Calculated properties

Crystal; Case; Theory; Nearest-neighbor W-Rh distance (shortest) [Å]; Shortest W–W interatomic distance [Å]; Bader-analysis charge state of the tungsten solute (negative = electrons gained) [e]; Change in grain boundary normal expansion with respect to the clean boundary [Å]
W-decorated Σ9 (221)[1-10] symmetric tilt grain boundary in fcc Rh; substitutional at Rh site, 4.62 solute atoms/nm²; r²SCAN; 2.64; 2.69; 1.01; 0.05